DD-r2SCANH predicts that Mg<sub>2</sub>ZrO<sub>4</sub> (magnesium zirconium oxide) (I4<sub>1</sub>/amd, no. 141) has a calculated largest energy gap near the Fermi level of 7.668 eV and a calculated energy of the lowest unoccupied state relative to the highest occupied state of 7.668 eV. r2SCAN gives the (110) face of intermetallic TiPdCuIn (F-43m, no. 216) (6.7 Å film) a mean nearest-neighbour (NN) spacing of 2.667 Å, a separation of the film's two opposite outermost atomic planes of 4.864 Å and a shortest interatomic distance d<sub>min</sub> of 2.637 Å. LDA gives FePt4 (I4/m) a near-Fermi-level density of states (DOS, window half-width ≈ 0.2 eV) of 1.387 states/eV per atom, a degree of spin polarisation around E<sub>F</sub> of -11.79 % and a highest spin magnetic moment among all atomic sites of 2.958 Bohr magnetons. r2SCAN gives the (001) surface of Ta3WRu2 (Imma) (6.7 Å film) a near-Fermi-level density of states (DOS, window half-width ≈ 0.2 eV) of 0.924 states/eV per atom. MACE-MPA-0 (machine-learned potential) predicts that a S-on-N substitution (SN) (site 3 of 4) in Hf<sub>2</sub>CN (Pmm2, no. 25) (1 in 8) has a substitutional energy of 2.2 eV. HSE06 gives an In-on-Zn substitution (InZn) in wurtzstannite copper zinc tin sulfide (1 in 4) (remark: doubtful: it includes the strain energy of another functional's geometry) a substitutional energy of 1.7 eV. HSE06 predicts that a Br-on-O substitution (Br<sub>O</sub>) (4-fold site) in orthorhombic YVO<sub>3</sub> (1 in 24) has a calculated energy of the lowest unoccupied state relative to the highest occupied state of 0.442 eV, a total spin moment m<sub>s</sub> of the cell of 17 Bohr magnetons and a highest spin magnetic moment among all atomic sites of 1.870 Bohr magnetons. HSE06 predicts that intermetallic MgNi<sub>2</sub>In (P6<sub>3</sub>/mmc, no. 194) (remark: doubtful: it includes the strain energy of another functional's geometry) has a heat of formation of -0.2 eV atom⁻¹. HISS gives a (111) film of YbPb3 (about 8 Å thick, with Sn for the outermost Pb) a near-Fermi-level density of states (DOS, window half-width ≈ 0.2 eV) of 0.479 states/eV per atom. r2SCAN+rVV10+SOC predicts that a Pt-on-Ni substitution (PtNi) in nickel monoaluminide (I4<sub>1</sub>/amd, no. 141) (1 in 18) has a near-Fermi-level density of states (DOS, window half-width ≈ 0.4 eV) of 0.261 states/eV per atom. SCAN predicts that the (100) face of Pb<sub>2</sub>SnSSe<sub>2</sub> (Imm2, no. 44) (6.3 Å film) has a CBM depth below vacuum of 4.3 eV. r2SCAN gives P substituting for Te (site 4 of 4) in Ta2NbMoTe8 (Imm2) (12.5% P) (remark: doubtful: the cells may differ in a second way, such as a distortion that only some of them made, so their differences needn't come from the stated change) a near-Fermi-level density of states (DOS, window half-width ≈ 0.4 eV) of 0.527 states/eV per atom.